DFT results

MnPdPt4As in P4/mmm | r2SCAN | bandwidth of hyperbolic dispersion 0.00 eV | average interband contribution to Im(ε) in the 800–2500 nm range 28